According to transition-state theory on ωB97M-V//r2SCAN+rVV10, the reaction Ru(PhEt)(Et-chd) → Ru(PhEt)* + Et-chd (Ru(PhEt)(Et-chd) = (1-ethyl-1,4-cyclohexadiene)(ethylbenzene)ruthenium) at a full inhibitor layer of bis(dimethylamino)dimethylsilane (bound by SiMe2(NMe2)2 + H* → SiC4H12N* + C2H7N; 0.7 per nm²) on methylated amorphous SiO₂ with 2.8 Si-CH₃/nm² and 1.4 OH/nm² (model of SiOCH) (1.45 nm² supercell, gas pressure 10 Pa) (remark: not checked against measurements; a spectator ligand has slipped on or left its metal; no saddle was found; one patch of a glass that a learned potential made; the products lie above the transition state; the slab may have a lower form; with estimated vibrations) has a log10 of the net rate per site in s⁻¹, ignoring competing reactions (150 °C) of -35.9, a log10 of the net rate per site in s⁻¹, ignoring competing reactions (250 °C) of -29.0 and a log10 of the net rate per site in s⁻¹, ignoring competing reactions (350 °C) of -24.3.
At the transition-state theory on HSE06-D3(BJ)//r2SCAN+rVV10 level, the reaction N-H* + Hf(NEtMe)4 → N-Hf(NEtMe)3* + HNEtMe (Hf(NEtMe)4 = tetrakis(ethylmethylamido)hafnium) at a full inhibitor layer of acetic acid (bound by AcOH + NH2* → C2H3O2* + NH3; 4.3 per nm²) on a-Si₃N₄ with 4.3 NH₂/nm² and 4.3 NH/nm² (1.16 nm² supercell, gas pressure 10 Pa) (remark: not checked against measurements; crowded by its periodic images; its edge-sharing tetrahedra may be unusually reactive; one patch of a glass that a learned potential made; the slab has a lower form; with estimated vibrations) shows a log10 of the net rate per site in s⁻¹, ignoring competing reactions (150 °C) of -20.6, a log10 of the net rate per site in s⁻¹, ignoring competing reactions (250 °C) of -17.9 and a log10 of the net rate per site in s⁻¹, ignoring competing reactions (350 °C) of -16.1.
At the transition-state theory on r2SCAN+rVV10 level, the reaction [C4H7O]* + Hf(NMe2)4 → NMe2* + [C4H7O]Hf(NMe2)3* (Hf(NMe2)4 = tetrakis(dimethylamido)hafnium) at a full inhibitor layer of butanal (bound by butanal → C4H7O* + ½ H2; 4.0 per nm²) on W(110) (clean surface) (1.48 nm² supercell, gas pressure 10 Pa) (remark: not checked against measurements; from a constrained structure, not a true saddle; the final products' energy is unknown; with estimated vibrations) shows a log10 of the net rate per site in s⁻¹, ignoring competing reactions (150 °C) of -42.2, a log10 of the net rate per site in s⁻¹, ignoring competing reactions (250 °C) of -35.5 and a log10 of the net rate per site in s⁻¹, ignoring competing reactions (350 °C) of -30.8.
At the transition-state theory on r2SCAN+rVV10 level, the reaction [C5H6O2]H* + Hf(MeCp)2Me(OMe) → [C5H6O2]Hf(MeCp)2(OMe)* + CH4 (Hf(MeCp)2Me(OMe) = methoxo(methyl)bis(methylcyclopentadienyl)hafnium) at a full inhibitor layer of acetylacetone (enol) (bound by Hacac → C5H7O2* + ½ H2; 2.5 per nm²), less one molecule per cell, on Ru(0001) (clean surface) (1.57 nm² supercell, gas pressure 10 Pa) (remark: not checked against measurements; with estimated vibrations) shows a log10 of the net rate per site in s⁻¹, ignoring competing reactions (150 °C) of -6.3, a log10 of the net rate per site in s⁻¹, ignoring competing reactions (250 °C) of -5.9 and a log10 of the net rate per site in s⁻¹, ignoring competing reactions (350 °C) of -5.7.
According to transition-state theory on r2SCAN+rVV10, the reaction C4H10O3P* + H* → C4H10 + HO3P* at a full inhibitor layer of butylphosphonic acid (bound by BuPO3H2 + OH* → PC4H10O3* + H2O; 3.3 per nm²) on a-HfO₂ (6.7 OH/nm²) (lateral cell area: 1.19 nm²) (remark: this method missed its lab check on layers' densities and losses; one patch of a glass that a learned potential made; other bonds change too; the loss may only thin the layer; with estimated vibrations) has a log10 of the net rate per site in s⁻¹, ignoring competing reactions (150 °C) of -28.1, a log10 of the net rate per site in s⁻¹, ignoring competing reactions (250 °C) of -20.1, a log10 of the net rate per site in s⁻¹, ignoring competing reactions (350 °C) of -14.6 and a log10 of the net rate per site in s⁻¹, ignoring competing reactions (450 °C) of -10.7.
According to transition-state theory on optB88-vdW//r2SCAN+rVV10, the reaction Ru(PhEt)(Et-chd) → Ru(PhEt)* + Et-chd* (Ru(PhEt)(Et-chd) = (1-ethyl-1,4-cyclohexadiene)(ethylbenzene)ruthenium) at a full inhibitor layer of acetylacetone (enol) (bound by Hacac → C5H7O2* + ½ H2; 3.4 per nm²) on clean (100)-oriented TiN surface (1.78 nm² supercell, gas pressure 10 Pa) (remark: not checked against measurements; a surface atom is drawn up, over an unknown barrier; from a constrained structure, not a true saddle; its electronic state is in doubt; the final products' energy is unknown; with estimated vibrations) has a log10 of the net rate per site in s⁻¹, ignoring competing reactions (150 °C) of -73.6, a log10 of the net rate per site in s⁻¹, ignoring competing reactions (250 °C) of -59.8 and a log10 of the net rate per site in s⁻¹, ignoring competing reactions (350 °C) of -50.4.
According to transition-state theory on HSE06-D3(BJ)//r2SCAN+rVV10, the reaction O-H* + WF6 → O-WF5* + HF at a full inhibitor layer of bis(dimethylamino)dimethylsilane (bound by SiMe2(NMe2)2 + H* → SiC4H12N* + C2H7N; 1.8 per nm²) on a-Al₂O₃ (7.2 OH/nm²) (1.11 nm² supercell, gas pressure 10 Pa) (remark: not checked against measurements; from a constrained structure, not a true saddle; one patch of a glass that a learned potential made; the slab has a lower form; the top may be a constrained point on the way into the layer; with estimated vibrations) has a log10 of the net rate per site in s⁻¹, ignoring competing reactions (250 °C) of -1.6, a log10 of the net rate per site in s⁻¹, ignoring competing reactions (400 °C) of -1.2 and a log10 of the net rate per site in s⁻¹, ignoring competing reactions (550 °C) of -0.8.